Simulation summary

crystal & symmetry & system & method & remark & result \\
\hline
FeMn4Ni4Pt & P4/m, #83 & - & PET-OMat-S (machine-learned potential) & - & shear modulus (Hill average) 36.37 GPa; Young's modulus (Hill average) 101.5 GPa; elastic constant C11 241.2 GPa; elastic constant C12 111.7 GPa; elastic constant C13 151.3 GPa; elastic constant C33 163.8 GPa \\
Ge2IrTi2 & P4/mnc, #128 & neutral Ir vacancy, 40-atom simulation cell, with respect to the elemental phases & DFT (r2SCAN) & - & formation energy 2.08 eV \\
FeCo2InN & P4/mmm & P substituting for N, 1 in 6 & DFT (r2SCAN) & - & density of states within about 0.4 eV of the Fermi level 0.464 states/eV per atom; spin polarisation near the Fermi level -52.03 %; net spin moment of the cell 26.35 μB; largest spin moment on one atom 2.288 μB \\
Cu3Ga2Y2 & C2/m, #12 & - & PET-MAD-S 1.6 (machine-learned potential) & - & bulk modulus 80 GPa \\
Mg3O8V2Zn & R-3m, #166 & - & BEEF-vdW & doubtful: it includes the strain energy of another functional's geometry & energy of mixing from Mg2VO4 and Zn2VO4 in the Fd-3m structure -3.964 meV/atom \\
GeO6ScTa & P42nm, #102 & - & r2SCAN+D3(BJ) & - & hole mass (harmonic mean over directions) 1.901 m_e \\
Ti2NbTe6 & C2/m & - & BEEF-vdW & - & volume 29.1 Å³ per atom \\
Nb2Pt3(001) & Immm, #71 & 14.2 Å thick film & rev-vdW-DF2 & - & calculated band gap 0.00 eV \\